DFT results

r2SCAN+rVV10 run on triclinic AgSe6Cl2 (P-1) finished: magnetic moment = 0.0 μB per atom
r²SCAN run on orthorhombic PdCo2P (Cmcm) finished: magnetic moment = 0.6 μB per atom